Calculations on the band of the Ga-F stretch of F bonded to Ga (6 modes per cell) on GaN(10-10), with one F on each top Ga and one H on each top N (1.0 nm² per periodic cell) with r2SCAN+rVV10 yield a mean length of the stretching bonds of 1.778 Å and a Cartesian force constant between the bond's two atoms (along the bond) of 20.5 eV/Å². With rev-vdW-DF2, we obtain for the band of the O-H stretch of hydrogen-bonded OH bonded to two Hf (the highest in wavenumber of 3 such; one mode per cell) at the reacting site after the step (O)2HfCl2* + H2O → (O)2HfCl(OH)* + HCl (earlier: HfCl4 binds at O-H and loses Cl as HCl, then the grafted group loses Cl as HCl to another O-H) on hydroxylated monoclinic HfO2(-111) with terminal and bridging OH densities of 2.3 and 2.3 nm⁻² respectively (1.3 nm² per periodic cell) (remark: the product may have lower forms) a mean length of the stretching bonds of 0.982 Å. With r2SCAN+rVV10, we obtain for the band of the antisymmetric Ge-H stretch of GeH3 bonded to Si (2 modes per cell) at the reacting site after the step GeH4(g) → GeH3* + H* (at an adatom and the nearest rest atom (bare Si and bare Si)) on clean Si(111)-2×2 with adatoms (1.5 nm² per periodic cell) (remark: the product may have lower forms) a mean length of the stretching bonds of 1.528 Å and a Cartesian force constant between the bond's two atoms (along the bond) of 15.8 eV/Å². With PBEsol, we obtain for the band of the antisymmetric C-H stretch of CH3 bonded to C (the higher in wavenumber of 2 such; 2 modes per cell) at the reacting site after the step O-H* + Hf(MeCp)2Me(OMe) → O-Hf(MeCp)2(OMe)* + CH4 on hydroxylated α-cristobalite SiO2(101) (single silanols, 4.9 OH/nm²) (1.6 nm² per periodic cell) (remark: the product may have lower forms) a mean length of the stretching bonds of 1.101 Å. With rev-vdW-DF2, we obtain for the band of the Ge-H stretch of GeH bonded to three Ge (2 modes per cell) at the reacting site before the step SiH3* → SiH* + H2(g) (at two bonded surface atoms (Ge-SiH3 and Ge-H)) on Ge(110) with adsorbed H covering the rest of the surface (1.4 nm² per periodic cell) a mean length of the stretching bonds of 1.557 Å. With rev-vdW-DF2, we obtain for the band of the symmetric N-H stretch of weakly hydrogen-bonded NH2 bonded to Si (one mode per cell) at the reacting site after the step N-H* + SiMe3Cl → N-SiMe3* + HCl on β-Si3N4(0001) functionalized with NH2 at 6.0/nm² and NH at 6.0/nm² (1.5 nm² per periodic cell) (remark: the product may have lower forms) a mean length of the stretching bonds of 1.019 Å. Calculations on the band of the Al-Cl stretch of Cl bonded to Al (one mode per cell) at the reacting site after the step AlCl3 → AlCl2* + Cl* on clean (0001) surface of ruthenium (1.0 nm² per periodic cell) with r2SCAN+rVV10 (remark: the product may have lower forms) yield a mean length of the stretching bonds of 2.098 Å and a Cartesian force constant between the bond's two atoms (along the bond) of 14.3 eV/Å². Calculations on the band of the symmetric Si-H stretch of SiH3 bonded to O (one mode per cell) at the reacting site after the step O-H* + SiH3(NSi2H6) → O-SiH3* + disilazane on hydroxylated α-Al2O3(0001) with a bridging OH density of 15.3 nm⁻² (1.4 nm² per periodic cell) with rev-vdW-DF2 (remark: the product may have lower forms) yield a mean length of the stretching bonds of 1.497 Å. Calculations on the band of the Al-N stretch of NH2 bonded to Al (mixed with the motion of the slab's own bonds; one mode per cell) at the reacting site after the step N-H* + MoO2Cl2 → N-MoO2Cl* + HCl on NH2/H-terminated AlN(10-10) (one NH2 on each surface Al, one H on each surface N) (0.9 nm² per periodic cell) with r2SCAN+rVV10 (remark: the product may have lower forms) yield a mean length of the stretching bonds of 1.824 Å, a Cartesian force constant between the bond's two atoms (along the bond) of 15.8 eV/Å² and a share of the named motion in the band of 54 %. Calculations on the band of the O-H stretch of hydrogen-bonded OH bonded to two Ga (the highest in wavenumber of 4 such; 2 modes per cell) on Ga2O3(010) (β phase, hydroxylated, terminal OH 5.8/nm², bridging OH 5.8/nm²) (1.4 nm² per periodic cell) with rev-vdW-DF2 yield a mean length of the stretching bonds of 0.990 Å.